Computed values

1. HgZn4Se2Te3 (R3m), (11-20) surface, 4.2 Å film: HISS electron affinity 3.1 eV
2. ordered Cd0.8Hg0.2Te(100) slab (#119), thickness t = 4.6 Å: r2SCAN+D3(BJ)-ATM electron affinity 3.6 eV
3. Ge2Bi2Se5, ultrathin sheet: HSE06 electron affinity 4.8 eV
4. AlSiP3(100) slab (#62), thickness t = 11.7 Å: MS0 (remark: doubtful: the cells may differ in a second way, such as a distortion that only some of them made, so their differences needn't come from the stated change) electron affinity 4.9 eV
5. ordered In0.75Ga0.25P0.25Sb0.75(010) slab (#8), thickness t = 8.8 Å: PBEsol electron affinity 3.9 eV
6. Zn3SSe2(010) slab (#9), thickness t = 17.6 Å: r2SCAN electron affinity 3.7 eV
7. ordered In0.8Al0.2P(100) slab (#119), thickness t = 4.1 Å: LDA electron affinity 3.8 eV
8. Ca2MnI6, S-for-I substitution in a sheet, site fraction 1/24: r2SCAN (remark: doubtful) electron affinity 5.7 eV
9. β-sodium gallate(010) slab, thickness t = 3.6 Å: HSE06 electron affinity 2.6 eV
10. AgCuAl2S4(100) slab (#121), thickness t = 13.3 Å: PBEsol electron affinity 5.2 eV
11. MgCu2GeSe4(100) slab (#121), thickness t = 14.3 Å: LDA electron affinity 5.3 eV
12. diindium pentatelluride (#12), ultrathin sheet, thickness 1 layer: HSE06+D3 electron affinity 3.6 eV
13. CsHgFCl2(010) slab (#11), thickness t = 9.0 Å: MS-B86bl (remark: doubtful: the cells may differ in a second way, such as a distortion that only some of them made, so their differences needn't come from the stated change) electron affinity 3.1 eV
14. KPb2C2O6F (#194), ultrathin sheet, thickness 1 layer: r2SCAN+rVV10 electron affinity 1.8 eV
15. Ta2RuNiSi2(11-20) slab (#160), thickness t = 8.1 Å: SCAN+rVV10 electron affinity 4.4 eV
16. In2Al2NP3(11-20) slab (#156), thickness t = 5.8 Å: PBEsol electron affinity 4.3 eV
17. BaO, (10-10) film, about 8 Å thick, with Pb for the outermost Ba: r2SCAN electron affinity 2.9 eV
18. ZrSe2I2, P-for-Se substitution (site 1 of 2) in a sheet, site fraction 1/12: PBEsol (remark: doubtful) electron affinity 5.0 eV
19. RaAs2O6 (P-31m), (10-11) surface, 10.4 Å film: r2SCAN electron affinity 3.3 eV
20. calcium hexafluorotitanate(010) slab (#12), thickness t = 11.6 Å: HISS electron affinity 4.2 eV
21. Ti2SnO6 (P-31m), (11-20) surface, 10.0 Å film: optPBE-vdW electron affinity 5.3 eV
22. Cd3STe2(11-20) slab (#156), thickness t = 4.4 Å: HISS electron affinity 3.2 eV
23. Ce2Br5(001) slab (#11), thickness t = 13.4 Å: MS1 electron affinity 4.1 eV
24. ordered K0.5Li0.5CuCl2(001) slab (#23), thickness t = 12.0 Å: mBEEF (remark: doubtful: the result may owe much to the strain of another method's geometry) electron affinity 2.8 eV